First-principles data

a free-standing (010) nanosheet of β-Ga2O3 (C2/m) containing 10 layers of cations (planes indexed in a 12.2 Å × 3.0 Å × 5.8 Å cell, 3 O → 2 N exchanges at a coverage of 2 per 69 Å² cell on each face) was studied in r2SCAN+rVV10 (remark: not checked against measurements; it may have no barrier to the lower form; only metastable), where its σ_surf along the 5.81 Å cell vector (tension-positive convention) equals -0.31 N/m, its surface stress perpendicular to the 5.81 Å cell edge (tensile positive) equals 1.02 N/m and its magnitude of the surface shear stress along the 5.81 Å cell edge equals 0.88 N/m.